Computed values

| compound | symmetry | theory | enthalpy of formation [eV/atom] |
|---|---|---|---|
| BaScAlB2O7 | R3, no. 146 | GGA-PBEsol | -2.93 |